First-principles data

At the r2SCAN meta-GGA level, HfNb3(PO4)6 in R3 shows a closest P–O contact distance of 1.51 angstrom, a closest Nb–O contact distance of 1.95 angstrom and a closest Hf–O contact distance of 2.04 angstrom.
According to r2SCAN meta-GGA, barium indium gallium oxide (Ba2InGaO5) in Imma has a closest Ga–O contact distance of 1.82 angstrom, a closest In–O contact distance of 2.14 angstrom and a closest Ba–O contact distance of 2.63 angstrom.
According to r2SCAN meta-GGA, bismuth indium tantalum oxide (BiInTa2O8) in P-1 has a closest Ta–O contact distance of 1.89 angstrom, a closest In–O contact distance of 2.10 angstrom and a closest Bi–O contact distance of 2.21 angstrom.
According to r2SCAN meta-GGA, intermetallic Sr2Zn4Ga3Sn in P-4m2 has a closest Zn–Ga contact distance of 2.50 angstrom, a closest Zn–Sn contact distance of 2.72 angstrom and a closest Sr–Zn contact distance of 3.34 angstrom.
According to r2SCAN meta-GGA, iron aluminum hydride (Fe7Al3H2) in Cmmm has a closest Fe–H contact distance of 1.84 angstrom and a closest Fe–Al contact distance of 2.59 angstrom.
At the r2SCAN meta-GGA level, Hf6Zn5Ga in Immm shows a closest Hf–Zn contact distance of 2.81 angstrom and a closest Hf–Ga contact distance of 2.85 angstrom.
At the r2SCAN+U level, Cu3(SeO3)2Cl2 in P-1 shows a closest Se–O contact distance of 1.70 angstrom, a closest Cu–O contact distance of 1.92 angstrom and a closest Cu–Cl contact distance of 2.23 angstrom.
According to r2SCAN meta-GGA, intermetallic ScPtCuSn in F-43m has a closest Pt–Sn contact distance of 2.80 angstrom, a closest Sc–Cu contact distance of 2.80 angstrom and a closest Sc–Pt contact distance of 2.80 angstrom.
According to r2SCAN meta-GGA, zirconium niobium antimonide (ZrNb2Sb) in Cmcm has a closest Nb–Sb contact distance of 2.83 angstrom, a distance between nearest niobium atoms of 2.85 angstrom and a closest Zr–Sb contact distance of 2.93 angstrom.
According to r2SCAN meta-GGA, intermetallic MnPd6Al in P4/mmm has a closest Pd–Al contact distance of 2.72 angstrom, a distance between nearest palladium atoms of 2.72 angstrom and a closest Mn–Pd contact distance of 2.76 angstrom.
At the r2SCAN meta-GGA level, intermetallic Ru5PtAl6 in Immm shows a closest Ru–Al contact distance of 2.55 angstrom and a closest Pt–Al contact distance of 2.63 angstrom.
According to r2SCAN meta-GGA, strontium nickel germanide (Sr2NiGe3) in Pmm2 has a closest Ni–Ge contact distance of 2.31 angstrom, a distance between nearest germanium atoms of 2.52 angstrom, a closest Sr–Ge contact distance of 3.26 angstrom and a closest Sr–Ni contact distance of 3.33 angstrom.